Simulation summary

YRuP in P6̄2m; mBEEF; density of states within about 0.4 eV of the Fermi level 0.297 states/eV per atom
In2Au2Sn in P-3m1, Li substituting for Au, 1 in 12; r2SCAN; density of states within about 0.4 eV of the Fermi level 0.364 states/eV per atom
Pt₂PdSe₆ in P3̄1m; rVV10; density of states within about 0.4 eV of the Fermi level 0.321 states/eV per atom
TaNb2Rh3 in P4/mmm, W substituting for Ta, 1 in 4; optB88-vdW; density of states within about 0.4 eV of the Fermi level 0.795 states/eV per atom
ordered Ba₀.₅Sr₀.₁₂₅Ca₀.₃₇₅ in P4/mmm; r2SCAN+D3(BJ); density of states within about 0.4 eV of the Fermi level 1.512 states/eV per atom
MgVPd₁₄ in P4/mmm, Va(Pd)⁰ (site 2 of 5), 32-atom supercell; PBEsol; density of states within about 0.4 eV of the Fermi level 1.169 states/eV per atom; net spin moment of the cell 0.000 μB; largest spin moment on one atom 0.000 μB
Pd₂SbTe₃ in P3̄, Nb(Sb), 1 out of 6; r2SCAN; density of states within about 0.4 eV of the Fermi level 0.497 states/eV per atom
Ti2NiZn5 in I4/mmm, neutral Ti-on-Zn antisite (next to 4 Ni and 8 Zn), 32-atom cell; optB86b-vdW; density of states within about 0.4 eV of the Fermi level 0.673 states/eV per atom
BaAu2Ga2 in P4/nmm; PBEsol; density of states within about 0.4 eV of the Fermi level 0.545 states/eV per atom
Ca₂Pt₃Cu in R3̄m; r2SCAN+SOC; density of states within about 0.4 eV of the Fermi level 0.481 states/eV per atom
HfTaS₂Se₂ in P3m1, Cl(S) (next to 3 Hf), 1 out of 8; r2SCAN+D3(BJ); density of states within about 0.4 eV of the Fermi level 0.408 states/eV per atom
Co₅Cu₂ in R3̄m, Ag(Cu), 12.5% Ag doping; r2SCAN; density of states within about 0.4 eV of the Fermi level 0.706 states/eV per atom; spin polarisation near the Fermi level -59.92 %; net spin moment of the cell 35.67 μB; largest spin moment on one atom 1.905 μB
BaMg₉Al₃ in C2/m; HSE06; density of states within about 0.4 eV of the Fermi level 0.358 states/eV per atom
ScPtPdNi in Pmmm; N12; density of states within about 0.4 eV of the Fermi level 0.911 states/eV per atom; spin polarisation near the Fermi level -9.96 %; largest spin moment on one atom 0.149 μB
LaGaAl₃ in I4mm, Vac(Al)⁰ (5-fold site), 45-atom supercell; HISS; density of states within about 0.4 eV of the Fermi level 0.368 states/eV per atom
La6Rh2CoAu in R3, Pd substituting for Rh (next to 1 Au and 6 La), 1 in 8; vdW-DF-C09; density of states within about 0.4 eV of the Fermi level 0.883 states/eV per atom